First-principles data

| formula | symmetry | case | functional | distance from Bi to Ga (the 4 nearest Ga) [Å] | stretching force constant between Bi and Ga (the 4 nearest Ga) [eV/Å²] |
|---|---|---|---|---|---|
| zinc-blende gallium(III) arsenide | #216 | Bi_As, neutral charge state | PBEsol | 2.64 | 6.5 |